Simulation summary

| Formula | Space group | System | Functional | Remark | Substitution energy E<sub>sub</sub> [eV] |
|---|---|---|---|---|---|
| Cd2HgZnTe4 | Amm2 | B substituting for Zn, 1 in 4 | HSE06 | doubtful: it includes the strain energy of another functional's geometry | 4.09 |
| Cs<sub>3</sub>As<sub>2</sub>Cl<sub>9</sub> | P-3m1 | rubidium-on-cesium substitution (RbCs) (site 2 of 2), 1 in 6 | MS-PBEl | doubtful: it includes the strain energy of another functional's geometry | 0.16 |
| Sr<sub>2</sub>Pd<sub>4</sub>P<sub>3</sub> | I-4m2 | chlorine-on-phosphorus substitution (ClP) (4-fold site), 1 in 15 | WC | doubtful: it includes the strain energy of another functional's geometry | 0.07 |
| orthorhombic palladium monosilicide | - | titanium-on-palladium substitution (TiPd), 1 in 16 | HSE06 | doubtful: it includes the strain energy of another functional's geometry | 0.72 |
| Zr<sub>3</sub>Ta<sub>3</sub>Al<sub>2</sub>C<sub>4</sub> | P3m1 | tin-on-aluminum substitution (SnAl) (next to 6 Al, 3 Ta and 3 Zr), 1 in 6 | PBEsol | - | -0.42 |
| tantalum digermanide | P3<sub>2</sub>12 | cobalt-on-germanium substitution (CoGe), 1 in 18 | optB86b-vdW | doubtful: it includes the strain energy of another functional's geometry | 0.64 |
| Cr<sub>4</sub>AlB<sub>6</sub> MAB phase | - | germanium-on-aluminum substitution (GeAl), 1 in 4 | PBEsol | - | 1.27 |
| Ba<sub>6</sub>IrPt<sub>2</sub> | R-3 | yttrium-on-barium substitution (YBa), 1 in 24 | r²SCAN+SOC | doubtful: it includes the strain energy of another functional's geometry | -0.21 |
| L12 AuCu3 | Pm-3m | Ga substituting for Cu, 1 in 24 | AM05 | doubtful: it includes the strain energy of another functional's geometry | -0.41 |
| ordered Mg<sub>0.5</sub>Cd<sub>0.5</sub>S<sub>0.75</sub>Te<sub>0.25</sub> | P3m1 | antimony-on-tellurium substitution (SbTe), 1 in 4 | r²SCAN | - | 1.44 |
| cubic Laves phase TiCo<sub>2</sub> | - | gallium-on-titanium substitution (GaTi), 1 in 8 | HSE06 | - | 0.23 |
| NaBa<sub>3</sub>RuO<sub>6</sub> | R-3c | potassium-on-barium substitution (KBa), 1 in 12 | MACE-MPA-0 (machine-learned potential) | not the ground state | 2.55 |